Computed values

InAlGa2N3P in Pm, -3% biaxial strain in the (001) plane by DFT-PBE -> total energy per atom referenced to zero strain 21.65 meV/atom, ⟨σ_∥⟩ (tension positive) -8.064 GPa
Ge2 Hf3 in P4/mbm, No. 127, +3.6% uniaxial strain along [110], other dimensions held by PET-MAD-S 1.6 (machine-learned potential) -> total energy per atom referenced to zero strain 13.43 meV/atom, uniaxial stress (tension positive) 6.233 GPa